DFT results

Fr4RhO4 (No. 12); r2SCAN+rVV10; V/N 25.4 Å³ per atom
Ti5Bi (No. 65); r2SCAN; incompressibility 101 GPa
CaMg2Cu2Sn2 (R-3m); r2SCAN; density of states at the Fermi level with spin-orbit coupling 0.21 per eV per atom
Bi3AlTe6 (Cmc21); r2SCAN+rVV10 shifted to the HSE06 gap; index of refraction for a-polarized light (589 nm) 5.17; RI at 589 nm (along b) 5.40; nc(589 nm) 5.44
NiPtBi (P-3m1); r2SCAN; ⟨μ_spin(Ni)⟩ including induced moments 0.36 μB
ScRuSi (No. 189); r2SCAN; elastic constant C11 323 GPa; elastic constant C12 109 GPa; elastic constant C13 109 GPa; elastic constant C33 240 GPa; elastic constant C44 131 GPa
Cu2InAlSe3S (P1); r2SCAN + SOC; SOC-corrected r2SCAN band gap 0.79 eV
TlTaOBr4 (No. 5); r2SCAN + SOC; valence-band spin splitting Δv 0.00 meV; spin-splitting energy ΔE (CB) 1 meV
FeTiAsO6 (No. 163); r2SCAN+U; pressure coefficient of the band gap dE_g/dP 14.1 meV/GPa; calculated slope of Eg versus the natural logarithm of volume -2.76 eV; calculated change in the smallest direct energy gap per unit volumetric strain -3.09 eV; fractional change in magnetic moment per fractional change in volume 0.02; hydrostatic bulk modulus 196 GPa
Fr2PdTe2 (No. 71); r2SCAN+rVV10; formation enthalpy -0.92 eV/atom
BiNi2Te2 (No. 166); r2SCAN+rVV10; Re(ε) at 633 nm -4.0; optical dielectric constant (imaginary part, 633 nm) 14
Sr2Pd3AgAl4 (No. 115); r2SCAN; incompressibility 81 GPa
Zr2TeSe2 (No. 15); r2SCAN; orbital-resolved DOS at EF for Zr 4d (eV⁻¹ per Zr atom) 1.14; orbital-resolved DOS at EF for Te 5s (eV⁻¹ per Te atom) 0.003; orbital-resolved DOS at EF for Te 5p (eV⁻¹ per Te atom) 0.18; orbital-resolved DOS at EF for Se 4p (eV⁻¹ per Se atom) 0.13
Y2IrPt3Ga4 (P-4m2); r2SCAN; orbital-resolved DOS at EF for Y 4d (eV⁻¹ per Y atom) 0.85; orbital-resolved DOS at EF for Ir 5d (eV⁻¹ per Ir atom) 0.37; orbital-resolved DOS at EF for Pt 5d (eV⁻¹ per Pt atom) 0.28; orbital-resolved DOS at EF for Ga 4s (eV⁻¹ per Ga atom) 0.055; orbital-resolved DOS at EF for Ga 4p (eV⁻¹ per Ga atom) 0.52
BaCu (No. 194); r2SCAN+rVV10; formation enthalpy -0.02 eV/atom
Ca2CdNpO6 (No. 146); r2SCAN shifted to the HSE06 gap; E_onset (direct absorption, α = 1/μm) 4.59 eV; calculated optical absorption onset relative to Eg 0.77 eV; E_onset (direct absorption, α = 10/μm) 4.78 eV; direct optical absorption coefficient α at λ = 589 nm 0.00 per μm; ideal solar cell efficiency for a 0.5 μm thick absorber with direct absorption only 0.0 %